Simulation summary

Task: estimate the LDA result for the AgNiMg2 (1 1 0) surface (P4/mmm) (15.2 Å thick) (remark: doubtful: it includes the strain energy of another functional's geometry).
Answer: surface formation energy 1.2 J/m^2

Q: What does r2SCAN give for the Cu2Pt2Co (11-20) surface (R3m) (8.0 Å thick)?
A: The surface formation energy is 2.0 J/m^2.

Q: What does MACE-MPA-0 (machine-learned potential) give for the NiPd5GeSi2 (0 1 0) surface (Amm2) (22.5 Å thick)?
A: The surface formation energy is 1.4 J/m^2.

Task: estimate the mBEEF result for the (100) surface of HfTi2Al2 (P4/mbm) (11.1 Å film) (remark: doubtful: it includes the strain energy of another functional's geometry).
Answer: surface formation energy 2.0 J/m^2